First-principles data

rev-vdW-DF2 run on Mo(CH2CHCH2)(CO)2 adsorbed on the Mo(110) surface finished: shortest bond from adsorbate Mo to surface Mo = 2.55 Å, shortest bond from adsorbate C to surface Mo = 2.12 Å, shortest bond from adsorbate H to surface Mo = 2.06 Å, shortest bond from adsorbate O to surface Mo = 2.08 Å, C-H bond length within the adsorbate = 1.15 Å, longest Mo-C bond length within the adsorbate = 2.42 Å